Simulation summary

r2SCAN on r2SCAN+rVV10 geometries gives the adsorbed product of the step CCTBA → CO* + C11H10Co2O5* (CCTBA dissociates at its Co-C bond) on clean TiN(100) (adsorbate coverage of 0.86 per nm²) (remark: the product may have lower forms) a work function after adsorption of 4.05 eV.